First-principles data

- AlB2-type B2Mn (space group P6/mmm), +1.12% [1-100]/[0001] shear strain: HISS calculated bandgap energy 0.00 eV [measured: unstrained B2Mn (P6/mmm): band gap = 0 eV (a metal, no gap)]
- orthorhombic ordered Cd0.75Mg0.125Zn0.125S0.75Se0.25 (space group Fmm2), biaxially strained by +1.2% in the (010) plane: DFT-r2SCAN directionally averaged hole effective mass (harmonic mean) 0.404 m_e, strain energy per atom 1.804 meV/atom, mean in-plane stress σ∥ (positive = tensile) 1.103 GPa
- Nb3TaO8 (space group Pmmm): DFT (LDA) (remark: doubtful: it includes the strain energy of another functional's geometry) formation energy from the elements -3.00 eV per atom
- monoclinic ordered Al0.25Ga0.75P0.25Sb0.625As0.125 (space group Cm): DFT-r2SCAN mass density 4.883 g/cc, mean nearest-neighbor separation 2.481 Å, unit cell dimension a 13.75 Å, unit-cell parameter b 8.337 Å, c-axis lattice parameter 9.974 Å, β angle of the conventional unit cell 133.6 °